Calculated properties

* O-site F dopant in amorphous InGaZnO (In/Ga/Zn = 5/1/3), mean over sites: HSE06 (remark: a learned potential made the glass; not checked against measurements; the sites that gave a value needn't be typical) reaction energy for filling the oxygen vacancy with ½F2 (charge state 0 → +1, Fermi level at the CBM, negative if favorable) -4.69 eV, reaction energy for filling the oxygen vacancy with ½F2 (charge state +2 → +1, Fermi level at the CBM, negative if favorable) -4.11 eV
* Mg and Zr co-doped wurtzite GaN (8.33% and 8.33% of cation sites, respectively), (0001) film at 0% biaxial strain, one quasi-random Ga40Mg4Zr4N48 cell: LDA (remark: not checked against measurements) unit-cell parameter a 3.207 angstrom, unit-cell parameter c 5.155 angstrom
* a-Ga-Zn-O (cation ratio Ga:Zn = 2:1), O atom (bonded to 3 Ga; to 2 Ga without the defect; 2.57 Å from the defect) at interstitial H (charge -1; as a hydroxyl; nearest metals Ga at 2.4 Å, Ga at 2.4 Å, Ga at 2.5 Å, Ga at 2.5 Å and Ga at 2.6 Å): HSE06 on r2SCAN geometries (remark: such values missed their lab check; a learned potential made the glass; metals trap two of the electrons, and in HSE06 such forms are almost never as stable as charge +1; the sign means little, as η is near 1) ¹⁷O quadrupolar coupling constant C_Q 3.48 MHz
* bare a-InGaZnO4, C atom (bonded to 3 H and C; 2.1 Å above the adsorbate-free surface's top heavy atom) of intact adsorbed InEt3, coverage 0.86 per nm²: r2SCAN ΔSCF on r2SCAN+rVV10 geometries (remark: its lab check passed, but had no case like this; one small patch, and a learned potential made the glass; at best metastable, as a reacted form is lower) carbon 1s ionisation energy referred to the adsorbate-free surface's vacuum level after calibration against a single measured line 290.04 eV
* HfZrO4 (space group Pc), interstitial O next to interstitial O, polar orthorhombic phase, Hf and Zr in alternate (001) planes, charge +1, spin 1/2, about C1 symmetry, nucleus: Hf with 8 O at 2.05 to 2.36 Å, 2.19 Å from the atom with the most spin: DD-PBE0 on HSE06 geometries (remark: this charge is never the stable one; the isotropic part lacks core polarization) isotropic hyperfine coupling constant of ¹⁷⁷Hf -8.72 MHz, dipolar ¹⁷⁷Hf hyperfine coupling constant T (A∥ = a_iso + 2T) -0.33 MHz
* NO* → N* + O* on Ru(10-11): RPBE//rev-vdW-DF2 reaction barrier measured from the adsorbed reactant 0.16 eV
* amorphous 2:3:1 indium-gallium-zinc oxide, Zn atom (bonded to 3 O; to 4 O without the defect; 2.47 Å from the defect) at an O vacancy holding two H (charge +2; as one H on metal and a hydroxyl; the missing O was bonded to 2 In, 1 Ga and 1 Zn; nearest metals Ga at 1.8 Å, In at 2.2 Å, Zn at 2.5 Å, In at 2.5 Å and In at 3.6 Å): r²SCAN (remark: not checked against measurements; a learned potential made the glass; without the cell's charged background, about 0.2 eV higher per unit of positive charge; with the core hole its sign may differ) ΔEB(Zn 1s, initial state) with respect to the pristine-film Zn average 0.90 eV, Zn 1s binding energy shift without final-state effects, relative to the same atom in the absence of the defect 0.62 eV
* h-boron nitride (space group P6_3/mmc), Er-on-B substitution: DD-RSH-CAM E_ZPL (electron capture, initial charge +1) 5.45 eV, reorganisation energy λ for electron capture by a centre of charge +1 0.79 eV, mean energy of the phonons coupled to electron capture by a center of charge +1 117 meV, classical energy barrier to non-radiative electron capture by the defect in charge state +1 6.86 eV, photoluminescence peak energy for radiative recombination of a conduction-band electron with the defect in charge state +1 4.66 eV, luminescence band width at 300 K for capture of an electron by the defect with charge +1 0.73 eV
* interstitial H in amorphous In-Ga oxide (In:Ga = 1:2), Fermi level at the conduction band minimum, against ½H2: DD-PBE0 (remark: a learned potential made the glass; the activation energy is too high, to judge by measurements) sample-to-sample σ of the lowest-site formation energy plus long-range migration barrier, q = +1 0.10 eV
* SiO2(101) surface (α-cristobalite) bearing 4.9 OH/nm² as single silanols, reaction O-Ru(EtCp)* + O3 → O-Ru(EtCpO3)* (oxidant's insertion; following O-H* + Ru(EtCp)(dmpd) → O-Ru(EtCp)* + Hdmpd; the grafted Ru is bonded to one O and one OH of the surface; dmpd = 2,4-dimethylpentadienyl), 1.63 nm² cell: transition-state theory on HSE06-D3(BJ)//r2SCAN+rVV10 (remark: not checked against measurements; a spin crossing wasn't calculated; its electronic state is in doubt; one determinant describes ozone poorly) log10 of the number of barrier crossings per second per free site from the gas at 1 Torr, 200 °C 2.7, log10 of the number of barrier crossings per second per free site from the gas at 1 Torr, 300 °C 2.6, log10 of the number of barrier crossings per second per free site from the gas at 1 Torr, 400 °C 2.6
* P⁺ + SiH3 + 2e⁻ product channel in the electron ionization of gas-phase P(SiH3): B2GP-PLYP-D3(BJ)//ωB97X-D3(BJ) (remark: not checked against measurements) Eth (thermochemical, 0 K) 12.94 eV
* regular Si-Si bonding site near the interface of Si(001) with Si4O5N2, 1.0 Å into the Si from interface 1: r²SCAN (remark: one site in one model; shallow levels aren't counted) defect charge stable across the Si bandgap 0.00 e
* amorphous 1:2:1 indium-gallium-zinc oxide, O atom (bonded to 1 In, 1 Ga and 1 Zn at 1.92 to 2.03 Å), defect-free, quenched sample 3: r²SCAN (remark: such values missed their lab check; a learned potential made the glass) ¹⁷O quadrupolar coupling constant C_Q 3.58 MHz, EFG asymmetry parameter η 0.44
* N on O's site in amorphous Ga2O3: HISS (remark: a learned potential made the glass; not checked against measurements, and a related check on crystals missed) standard deviation among sites of the thermodynamic charge transition level (+1/-1) 0.26 eV, intersite standard deviation of the height of the (+1/-1) level above the top of the valence band 0.29 eV
* bare Cu2O(111), ordered monolayer of the phosphonic acid C10H6F17O3P (R-PO(OH)2 → RPO3H* + H*, R = 1H,1H,2H,2H-perfluorodecyl, H* on a surface anion), 2.15 molecules per nm², 2 per cell: BEEF-vdW on rev-vdW-DF2 geometries (remark: this kind of calculation missed its lab check; such changes were mostly too negative; a non-stoichiometric surface may be more stable; a proton has passed between the heads, so the equation gives their average form; includes a rearrangement of the surface) ΔΦ (vacuum level shift, no band bending) 0.32 eV
* Mo(321) with adsorbed Al(CH3)F: rev-vdW-DF2 (remark: this method missed its lab check) formation energy ΔEf with respect to solid aluminum and gaseous CH4, HF and H2 -2.76 eV
* gaseous CoH(chd), name: (1,3-cyclohexadiene)hydridocobalt: binary-encounter-Bethe (BEB) theory on Hartree-Fock orbitals with an ωB97M-V threshold (remark: not checked against measurements; Hartree-Fock's electronic state may differ from DFT's) total electron-impact ionization cross section at 8 eV 0.0465 Å², total electron-impact ionization cross section at 10 eV 0.428 Å², total electron-impact ionization cross section at 12 eV 1.17 Å², total electron-impact ionization cross section at 15 eV 2.66 Å², total electron-impact ionization cross section at 20 eV 5.84 Å², total electron-impact ionization cross section at 30 eV 10.8 Å²
* free-standing fluorite (Fm-3m) CeO2(110) slab with 4 cation layers, bare: HSE06 on r2SCAN+rVV10 geometries (remark: not checked against measurements; the k-mesh can miss a band edge) ionization energy averaged over both surfaces 5.77 eV, depth of the conduction band minimum below the vacuum level, averaged over both faces 2.62 eV, calculated bandgap (counting any surface states) 3.1 eV
* C54 TiSi2 (space group Fddd), Pt on Ti's site next to a vacancy of Ti, in the lowest form on its migration path: RPBE (remark: a rival form or path lies close; not checked against measurements) lowest principal elastic dipole moment (positive sign: defect expands the lattice) -8.8 eV, intermediate eigenvalue of the elastic dipole tensor (positive for lattice expansion) -5.3 eV, largest principal value of the elastic dipole tensor (positive for lattice expansion) -0.2 eV
* an isolated pair of neutral K and Pb atoms, lowest electronic state found, head-on collision, by centre-of-mass energy: scalar-relativistic ωB97M-V (remark: not checked against measurements; lacks spin-orbit coupling, which matters here) distance of closest approach r0 at E = 1 eV 2.364 angstrom, distance of closest approach r0 at E = 3 eV 2.156 angstrom, distance of closest approach r0 at E = 10 eV 1.816 angstrom, distance of closest approach r0 at E = 30 eV 1.502 angstrom, distance of closest approach r0 at E = 100 eV 1.168 angstrom
* amorphous 3:1:2 indium-gallium-zinc oxide, In atom (bonded to 6 O at 2.14 to 2.39 Å), defect-free, quenched sample 6: LAK on r2SCAN geometries (remark: such values missed their lab check, which had only other elements; a learned potential made the glass) C_Q(¹¹⁵In) 177 MHz
* MgO (space group Fm-3m), B on Mg's site next to a vacancy of O, in its lowest form at each charge: r²SCAN (remark: not checked against measurements) relaxation volume for q = +3, EF at the VBM 10.4 Å3, relaxation volume in charge state +3 with the Fermi level at the conduction band minimum 39.9 Å3, min. slope of formation energy vs. (001) biaxial tensile strain across orientational variants of the defect, q = +3, EF = VBM -213 meV/%, (dE_f/dε_∥)_max over orientations, (001) biaxial strain, tension positive, q = +3, EF = E_VBM -120 meV/%, dE_f/dε for uniaxial stress ∥ [110] (ε > 0 in tension, q = +3, EF = E_VBM, min. over orientations) -123 meV/%, strain coefficient of the formation energy (tension positive) for uniaxial loading along [110] with free lateral relaxation, most positive over orientations, charge +3, Fermi level at EV -37 meV/%
* amorphous HfO2 with 6.7 F per nm², reaction F* + BuSH → SBu* + HF (BuSH = butanethiol), 1.19 nm² cell, gas at 10 Pa: transition-state theory on optB88-vdW//r2SCAN+rVV10 (remark: r2SCAN+rVV10 missed its lab check on sticking probabilities; includes a rearrangement of the surface; one patch of a glass that a learned potential made; other bonds change too; the slab has a lower form) log10 of the net turnover frequency in s⁻¹ at 150 °C, neglecting competing reactions -8.3, log10 of the net turnover frequency in s⁻¹ at 250 °C, neglecting competing reactions -5.2, log10 of the net turnover frequency in s⁻¹ at 350 °C, neglecting competing reactions -4.2, log10 of the net turnover frequency in s⁻¹ at 450 °C, neglecting competing reactions -3.5
* tetragonal (P42/nmc) Hf0.5Zr0.5O2 with Gd on 6.25% of the cation sites, Ge on 3.12% of the cation sites and compensating vacancies on 1.56% of the O sites, stress-free, one quasi-random Zr15Hf14Gd2GeO63 cell: r²SCAN (remark: not checked against measurements; 4f levels left out) calculated bandgap (counting any defect levels) 4.7 eV
* Si(111) surface with each topmost Si atom bonded to one H atom, etch step (*Si)GeHCl2 + HF(g) → *SiH + GeHCl2F(g) (HF breaking the last Ge-Si back bond), 1.15 nm² cell: HSE06-D3(BJ)//r2SCAN+rVV10 with a ωB97M-V cluster correction (remark: not checked against measurements) energy change on adsorption of the intact reactant (negative if bound) -0.24 eV, ΔE (separated reactants → separated products) 0.15 eV, ΔE_rxn from isolated reactants to adsorbed products (before desorption) -0.16 eV, desorption energy of the gas-phase product 0.30 eV
* an isolated pair of neutral Zn and Sb atoms, lowest electronic state found, relative to the separate atoms: scalar-relativistic CCSD(T) (remark: not checked against measurements) E_int at R = 1.4 Å 27.93 eV, E_int at R = 1.5 Å 18.29 eV, E_int at R = 1.6 Å 11.97 eV, E_int at R = 1.8 Å 4.984 eV, E_int at R = 2 Å 1.952 eV, E_int at R = 2.2 Å 1.012 eV
* gaseous VI⁺, quartet, cation of: vanadium monoiodide: ωB97X-D3(BJ) Hirshfeld charge q(V) 0.89 e, Hirshfeld charge q(I) 0.11 e, Hirshfeld atomic spin population of vanadium 3.06, Hirshfeld atomic spin population of iodine -0.06
* the gas-phase dissociative electron attachment e⁻ + SiFBrI2 → SiBrI2⁻ + F: ωB97M-V//ωB97X-D3(BJ) (remark: not checked against measurements) Eth (thermochemical, 0 K) 2.95 eV
* the gas-phase ion-pair formation e⁻ + GeMeI3 → GeI3⁻ + CH3⁺ + e⁻: CCSD(T)//ωB97X-D3(BJ) (remark: not checked against measurements) Eth (thermochemical, 0 K) 9.05 eV
* nickel (Ni) (space group Fm-3m), one nitrogen atom captured by a single vacancy, ferromagnetic, vacancies in equilibrium, under 1 bar of N2, if no compound forms: r2SCAN on rescaled RPBE geometries (remark: not checked against measurements; this functional tends to overestimate metals' moments) base-10 logarithm of the solid solubility of nitrogen at 100 °C in atoms per matrix atom -32.9, base-10 logarithm of the solid solubility of nitrogen at 400 °C in atoms per matrix atom -19.9, base-10 logarithm of the solid solubility of nitrogen at 800 °C in atoms per matrix atom -13.8
* AlN(0001) fully covered by NH2 and NH3 in a 3:1 ratio, one per top Al site, tetrakis(ethylmethylamido)hafnium adsorbed, 1.00 nm² cell: ωB97M-V//r2SCAN+rVV10 (remark: not checked against measurements; crowded by its periodic images; the polar slab has an unscreened field) adsorption energy for molecular (undissociated) adsorption, negative if favorable -1.13 eV
* wurtzite GaN (space group P63mc), vacancy of Ga next to a vacancy of N, net spin 1 μB at charge -1 and 0 μB at charge -2: HISS (remark: from an extrapolated curve; such barriers missed their lab check, and real ones can be far lower) classical hole capture barrier at charge -2 from the configuration coordinate diagram 1.00 eV